LAK run on GeBiSbSe4 (space group I-4m2, tetragonal) finished: atomic volume = 28.8 Å³/atom
DFT-LDA run on ordered InSe0.5S0.5 (space group P-6m2, hexagonal), ordering with P-6m2 symmetry, 0% of pairs unlike (remark: doubtful: it includes the strain energy of another functional's geometry) finished: E_form = -0.53 eV/atom